Simulation summary

| formula | symmetry | functional | density [g/cm³] | energy above competing phases [meV/atom] | cohesive energy [eV/atom] | states at Fermi level [per eV per atom] |
|---|---|---|---|---|---|---|
| LaCr4N4 | I4/m, no. 87 | r²SCAN+rVV10 | 6.70 | 76 | 5.16 | 0.18 |